{"compound": "oxygen interstitial close to the amorphous Al2O3/amorphous InGaZn4O7 interface", "system": "depth 0.1 Å in a-Al2O3 from interface 1, 2 O bonds at charge +2, 2 Al + 3 Zn bonds at charge -2, Fermi level at the a-InGaZn4O7 valence-band maximum, referenced to O2 molecules", "method": "HSE", "remark": "one site in one model; not converged with the cell's size; not checked against measurements", "defect formation energy in charge state 0 [eV]": 1.30}
{"compound": "Zr_Si near the o-Hf0.5Zr0.5O2(100)/a-SiO2 interface", "system": "2.0 Å into the amorphous SiO2 from interface 1, at a site bonded to 4 O, Fermi level at the VBM of orthorhombic Hf0.5Zr0.5O2, against hcp Zr and Si", "method": "r²SCAN", "remark": "one site in one model; not checked against measurements", "defect formation energy in charge state 0 [eV]": -1.13}
{"compound": "OH on PF3-precovered Rh(111) (3.0 PF3/nm²)", "system": "slab area 1.01 × 10⁻¹⁴ cm² per cell", "method": "RPBE//rev-vdW-DF2", "remark": "the same calculation in rev-vdW-DF2 missed its lab check on clean surfaces", "energy of formation from H2O(g) and H2(g) [eV]": 0.55, "coverage-induced change in adsorption energy from the clean surface (positive if weaker) [eV]": 0.02}
{"compound": "W(CH3)(CH) adsorbed on W(110)", "method": "optB88-vdW//rev-vdW-DF2", "remark": "the same calculation in rev-vdW-DF2 missed its lab check", "reaction energy of formation from solid tungsten, gaseous CH4 and gaseous H2 [eV]": 1.18}
{"compound": "CHCC(O)O on Ir(100)", "method": "RPBE//rev-vdW-DF2", "remark": "the same calculation in rev-vdW-DF2 missed its lab check", "formation energy relative to CH4(g), H2O(g) and H2(g) [eV]": 5.07}
{"compound": "CCO adsorbed on Al/Ru-terminated RuAl(110)", "method": "rev-vdW-DF2", "remark": "this method missed its lab check", "formation energy relative to CH4(g), H2O(g) and H2(g) [eV]": 2.87}
{"compound": "N on O's site near the interface of Al2O3 on GaN(0001)", "system": "2.7 Å into the amorphous Al2O3 from interface 1, the Ga face, (0001), of GaN against Al2O3, at a site bonded to 3 Al, Fermi level at the VBM of GaN, against N2 molecules and O2 molecules", "method": "HISS", "remark": "one site in one model; includes a wider rearrangement of the stack; not converged with the cell's size; not checked against measurements", "defect formation energy in charge state +1 [eV]": 4.52}
{"compound": "interstitial Cl in amorphous Ga-Zn oxide (Ga:Zn = 1:1)", "system": "at a site where it rests at charge -1 as a chloride ion, with Cl bonded to Zn at 2.39 Å, Zn at 2.41 Å, Fermi level at the conduction band minimum, against ½Cl2", "method": "HSE", "remark": "a learned potential made the glass; not checked against measurements; one site in one model", "formation energy in charge state -1 [eV]": -1.71}
{"compound": "CH2OH on CO-precovered Ru(10-15) (8.9 CO/nm²)", "system": "slab area 1.35 × 10⁻¹⁴ cm² per cell", "method": "r²SCAN+rVV10//rev-vdW-DF2", "remark": "the same calculation in rev-vdW-DF2 missed its lab check on clean surfaces; the search may have missed a lower arrangement of the layer", "formation energy relative to CH4(g), H2O(g) and H2(g) [eV]": 0.60, "coverage-induced change in adsorption energy from the clean surface (positive if weaker) [eV]": 0.29}
{"compound": "As-for-Ga substitution near the interface of Al2O3 with As-terminated In0.5Ga0.5As(001)", "system": "5.4 Å into the In0.5Ga0.5As from interface 2, the lower As-terminated (001) face of In0.5Ga0.5As against Al2O3, at a site bonded to 4 As, Fermi level at the VBM of In0.5Ga0.5As, against grey As and α-Ga", "method": "r²SCAN", "remark": "one site in one model; not checked against measurements", "defect formation energy in charge state +2 [eV]": 2.07, "defect formation energy in charge state +1 [eV]": 1.88, "defect formation energy in charge state 0 [eV]": 1.97, "defect formation energy in charge state -1 [eV]": 2.86}
{"compound": "interstitially incorporated C close to where the SiO2 film meets the 4H-SiC(1-100) substrate", "system": "2.4 Å into the 4H-SiC from interface 1, bonded to 1 C + 2 Si at charge +2, bonded to 1 C + 3 Si at charge -2, Fermi level at the VBM of 4H-SiC, against graphite", "method": "HISS", "remark": "one site in one model; its depth differs with its charge; not checked against measurements", "defect formation energy in charge state +2 [eV]": 3.31, "defect formation energy in charge state +1 [eV]": 4.31, "defect formation energy in charge state -1 [eV]": 8.91, "defect formation energy in charge state -2 [eV]": 12.27}
{"compound": "interstitial O near SiO2-covered polar faces of Al0.25Ga0.75N", "system": "5.1 Å into the Al0.25Ga0.75N from interface 2, the N face, (000-1), of Al0.25Ga0.75N against SiO2, bonded to 2 Al + 2 Ga at charge +2, bonded to 3 Al at charge -2, Fermi level at the VBM of Al0.25Ga0.75N, against O2 molecules", "method": "r²SCAN", "remark": "one site in one model; not converged with the cell's size; not checked against measurements", "defect formation energy in charge state -2 [eV]": 4.88}
{"compound": "CHCHCCH adsorbed on Al-terminated NiAl(100)", "method": "r²SCAN+rVV10//rev-vdW-DF2", "remark": "the same calculation in rev-vdW-DF2 missed its lab check", "energy of formation from CH4(g) and H2(g) [eV]": 4.25}
{"compound": "interstitial H near the interface of Al2SiO5 on GaN(0001)", "system": "2.8 Å into the amorphous Al2SiO5 from interface 2, the N face, (000-1), of GaN against Al2SiO5, bonded to 1 O at charge +1, bonded to 1 Al at charge -1, Fermi level at the VBM of GaN, against H2 molecules", "method": "HISS", "remark": "one site in one model; its depth differs with its charge; not checked against measurements", "defect formation energy in charge state +1 [eV]": -2.80}
{"compound": "cyclo[C(CH3)CH(SiI2)CHCHCH] on the Sc/Si-terminated ScSi(010) surface (c < a < b setting)", "method": "r²SCAN+rVV10//rev-vdW-DF2", "remark": "the same calculation in rev-vdW-DF2 missed its lab check; some starts fell apart, so it may be short-lived", "formation energy referenced to gas-phase CH4, SiH4, HI and H2 [eV]": 2.80}
{"compound": "interstitial C near the interface of Al2O3 on 4H-SiC(0001)", "system": "0.5 Å into the amorphous Al2O3 from interface 2, the C face, (000-1), of 4H-SiC against Al2O3, bonded to 1 C + 3 Si at charge +2, bonded to 2 Al + 1 C + 1 Si at charge -4, Fermi level at the VBM of 4H-SiC, against graphite", "method": "HSE", "remark": "one site in one model; includes a wider rearrangement of the stack; involves a charge that breaks a bond of the interface's own; the defect moves or rebonds away from this site; not checked against measurements", "defect formation energy in charge state -4 [eV]": 10.79}